Within r²SCAN, Mo2RhIr (Pmm2, #25) is found to have an average interband dielectric loss factor ε″ over the 800–2500 nm band of 30.
Ca2RhIrZn (Imm2, #44) was studied in r²SCAN, where its elastic constant C11 equals 148 GPa, its elastic constant C12 equals 33.8 GPa, its elastic constant C13 equals 105 GPa, its elastic constant C22 equals 116 GPa, its elastic constant C23 equals 60.7 GPa and its elastic constant C33 equals 169 GPa.
Within r2SCAN+rVV10, Ba3NbP3O (Pnma, #62) is found to have an electron effective mass along the a axis of 0.82 m_e, a me*[010] of 1.3 m_e and a me*[001] of 1.7 m_e.
Within r2SCAN+rVV10 shifted to the HSE06 gap, RbAgGa2Br8 (P-3, #147) is found to have a refractive index at 589 nm (E ⊥ c) of 1.93 and a refractive index at 589 nm for light polarized along c of 1.92.
BaSr2Ge4 (Immm, #71) was studied in r²SCAN, where its elastic constant C44 equals 29.9 GPa, its elastic constant C55 equals 23.7 GPa and its elastic constant C66 equals 41.6 GPa.
K3La2ScS6 (C2/m, #12) was studied in r2SCAN+rVV10, where its average Bader volume per K atom equals 21.2 Å^3, its average Bader volume per La atom equals 21.2 Å^3, its average Bader volume per Sc atom equals 10.7 Å^3 and its average Bader volume per S atom equals 34.0 Å^3.
C10H9Cl2N3Zn (P-1, #2) was studied in r2SCAN+rVV10, where its H 1s electron count per atom (filled states) equals 0.7, its occupied H 1s band centre relative to the VBM equals -6.29 eV, its Cl 3p electron count per atom (filled states) equals 5.7 and its occupied Cl 3p band centre relative to the VBM equals -1.70 eV.
Cs2CdCrS4 (Fddd) was studied in HSE, where its calculated smallest valence-to-conduction band separation at the same k-point equals 2.38 eV.
YNi3Si2 (C2/m, #12) was studied in r²SCAN, where its atomic volume equals 14 Å3/atom.
CaPdAlSi2 (I-4m2, #119) was studied in r²SCAN, where its volume-normalized absorption cross section of a small nanosphere in water (400–700 nm) equals 12 μm²/μm³ and its volume-normalized absorption cross section of a small nanosphere in water (700–1350 nm) equals 7.6 μm²/μm³.
TaVTe3 (C2/m, #12) was studied in r2SCAN+rVV10, where its elastic constant C46 equals 0.9 GPa.
Y8PtAu2 (C2/m, #12) was studied in r²SCAN, where its dNN(Y–Au) equals 2.85 Å and its dNN(Y–Pt) equals 2.94 Å.
Sr2NiPdGa4 (Amm2, #38) was studied in r²SCAN, where its E_f equals -0.6 eV per atom.
Within r²SCAN, LaPtO3 (P21/m, #11) is found to have a Vzz(La) of 22.2 ×10²¹ V/m², an electric field gradient asymmetry η at the lanthanum nucleus of 0.29, an absolute value of the nuclear quadrupole coupling constant of lanthanum of 111 MHz and a position of the highest-frequency peak in the lanthanum NQR spectrum of 23.5 MHz.
Ni2Mn3Ti(PO4)6 (P1, #1) was studied in r2SCAN+U, where its rate of change of the band gap with pressure equals 1.2 meV/GPa, its calculated band gap volume deformation potential equals -0.16 eV, its calculated dE_g^dir/d ln V equals 0.10 eV, its logarithmic volume derivative of the magnetic moment equals 0.21 and its modulus of hydrostatic compression equals 140 GPa.
C13H13ClN2OS (P-1, #2) was studied in r2SCAN+rVV10, where its C 2p electron count per atom (filled states) equals 2.7, its occupied C 2p band centre relative to the VBM equals -5.11 eV, its H 1s electron count per atom (filled states) equals 0.6, its occupied H 1s band centre relative to the VBM equals -5.70 eV, its O 2p electron count per atom (filled states) equals 4.6 and its occupied O 2p band centre relative to the VBM equals -3.32 eV.
Au2PdGa (P4/mmm, #123) was studied in r²SCAN, where its ħω_p (intraband, unscreened) equals 6.08 eV, its smallest principal Drude plasma energy ħω_p equals 5.23 eV, its negative of the ratio of the real to the imaginary part of the permittivity at 633 nm equals 0.21, its solar absorptance at zero transmittance equals 40 %, its luminous transmittance of a 10 nm thick film equals 28 % and its hyperbolic window width equals 0.00 eV.
Within r²SCAN, LaCoGa5 (P4/mmm, #123) is found to have an atomic volume of 18 Å3/atom.
C18H18Br2N2O2 (P-1, #2) was studied in r2SCAN+rVV10, where its N 2p electron count per atom (filled states) equals 3.7, its occupied N 2p band centre relative to the VBM equals -5.83 eV, its Br 4p electron count per atom (filled states) equals 5.0 and its occupied Br 4p band centre relative to the VBM equals -2.54 eV.
Within HSE, ScPd2Bi (Fm-3m, #225) is found to have a calculated energy gap of 0.0 eV.
Cs3Pr2SmTe6 (C2/m) was studied in r2SCAN+rVV10 (remark: 4f levels left out), where its energy above the hull (EAH) equals 1 meV atom⁻¹, its calculated density equals 5.36 g/cc and its formation energy E_f calculated with spin–orbit coupling (SOC) equals -1.672 eV per atom.
Within r²SCAN, YCu4Sn (F-43m) (remark: elastically unstable) is found to have a calculated density of 8.15 g/cc.
PrGeSi (Imma, #74) was studied in r²SCAN, where its absorptive part of the interband relative permittivity at 0.5 eV equals 60, its absorptive part of the interband relative permittivity at 0.75 eV equals 52, its absorptive part of the interband relative permittivity at 1 eV equals 42, its absorptive part of the interband relative permittivity at 1.25 eV equals 37, its absorptive part of the interband relative permittivity at 1.5 eV equals 30 and its absorptive part of the interband relative permittivity at 2 eV equals 18.
Within r2SCAN+rVV10, Cd3Tl2Sb3 (C2/m, #12) is found to have an electron DOS effective mass of 0.25 m_e, an effective density of states in the conduction band at room temperature of 3.1e+18 per cm³, an energy difference between the first and second conduction bands of 0.33 eV, a hole mass of 0.34 m_e, a density of states effective mass of holes of 1.1 m_e and an effective DOS Nv (T = 300 K) of 2.7e+19 per cm³.
Within r2SCAN+rVV10, Li3TeSe3Cl (R3m, #160) is found to have a Te 5s electron count per atom (filled states) of 1.8, an occupied Te 5s band centre relative to the VBM of -11.46 eV, a Te 5p electron count per atom (filled states) of 3.3, a Se 4p electron count per atom (filled states) of 4.8, an occupied Se 4p band centre relative to the VBM of -1.43 eV and a Cl 3p electron count per atom (filled states) of 5.8.
Within r²SCAN, LiSrSmS3 (C2/m, #12) is found to have a VB1–VB2 splitting of 0.08 eV.
ThS3 (Cmcm, #63) was studied in HSE, where its calculated energy gap equals 2.6 eV.
Within r²SCAN, La6Pt2AuN (P21/c) is found to have a total spin moment (SOC included) of 0.89 μB per formula unit.
Within r2SCAN+rVV10, C24H20N2O10 (P1, #1) is found to have an energy above the hull (EAH) of 198 meV atom⁻¹, a cohesive energy of 5.21 eV per atom and a calculated density of 1.56 g/cc.
Nb2RuZn3 (P63/mmc, #194) was studied in r²SCAN, where its N(EF) equals 0.73 per eV per atom.
La2CuAu3Sn4 (P-4m2, #115) was studied in r²SCAN, where its atomic volume equals 24 Å3/atom.
Within r²SCAN, PdAg2Zn5 (I4/mmm, #139) is found to have a mean Bader charge on palladium atoms of -0.67 e, a mean Bader charge on silver atoms of -0.24 e and a mean Bader charge on zinc atoms of 0.23 e.